Simulation summary

| Compound | Case | Method | Remark | Maximum energy along the proposed reaction path, relative to the gas-phase reactant [eV] |
|---|---|---|---|---|
| bond-breaking step MoO2Cl2* → MoO2Cl* + chlorine adatom on molybdenum (110) with a preadsorbed C2H5 density of 3.6 nm⁻² | supercell area of 1.12 nm² | r2SCAN+rVV10//rev-vdW-DF2 | the same calculation in rev-vdW-DF2 missed its lab check on clean surfaces' barriers; no saddle, and the path may rise further | -4.89 |
| the reaction SiH3F* → SiH2F* + H* on Ru(0001) | - | RPBE//rev-vdW-DF2 | it probably has a faster way to split; no saddle, as the path falls straight to the products; a reactant or product has no intact minimum; further bonds break past the saddle | -2.30 |